crystal	case	method	remark	result
W(NtBu)2(NMe2)2 adsorbed on dried amorphous SiO2, with strained, exposed Si and 1.4 free OH per nm²	non-dissociative adsorption, θ = 0.34 nm⁻²	HSE06-D3//r²SCAN+rVV10	the same calculation in r2SCAN+rVV10 missed its lab check; one small patch, and a learned potential made the glass; the surface is metastable, as it has a lower form	E_ad (negative values indicate attraction to the surface) -3.23 eV
hydroxylated monoclinic HfO2(001) (7.6 bridging OH per nm²) with adsorbed SiCl4	non-dissociative adsorption, θ = 0.95 nm⁻²	RPBE-D3//r²SCAN+rVV10	not checked against measurements	E_ad (negative values indicate attraction to the surface) -1.08 eV
H2S adsorbed on a fluorinated α-Al2O3(1-102) surface bearing 8.2 terminal F/nm² and 8.2 bridging F/nm²	non-dissociative adsorption, θ = 0.82 nm⁻²	r²SCAN+rVV10	not checked against measurements; the surface is metastable, as it has a lower form; a bond of the surface opens	E_ad (negative values indicate attraction to the surface) -0.46 eV
N2H4 adsorbed on Si(111), with one H on each top Si atom	coverage 0.87 per nm², intact	ωB97M-V//r²SCAN+rVV10	not checked against measurements	E_ad (negative values indicate attraction to the surface) -0.28 eV
BHCl2/Mo(321) adsorption system	-	r²SCAN+rVV10//rev-vdW-DF2	the same calculation in rev-vdW-DF2 missed its lab check; some starts fell apart, so it may be short-lived	adsorption energy, with more negative values meaning stronger binding -2.79 eV; formation energy E_f with respect to gaseous HCl, BH3 and H2 -4.56 eV
hexafluorobutadiene adsorbed on β-Si3N4(0001) with 6.0 F and 6.0 NH per nm²	coverage 0.67 per nm², intact	ωB97M-V//r²SCAN+rVV10	not checked against measurements	E_ad (negative values indicate attraction to the surface) -0.51 eV
Ru(EtCp)(dmpd) adsorbed on Ru(10-15) precovered with 11.8 H per nm²	1.69 nm² cell, dmpd: 2,4-dimethylpentadienyl	RPBE//rev-vdW-DF2	the same calculation in rev-vdW-DF2 missed its lab check on clean surfaces	adsorption energy, with more negative values meaning stronger binding 0.14 eV; ΔE_ads relative to the clean surface (positive = weaker adsorption) 1.68 eV
AlCl3 adsorbed on TiN(111), with a full layer of O in the places of the next N	coverage 1.08 per nm², intact	r²SCAN+rVV10	not checked against measurements; an idealized termination; counts from the monomer, though the vapour can be largely dimers; a bond of the surface opens	E_ad (negative values indicate attraction to the surface) -1.55 eV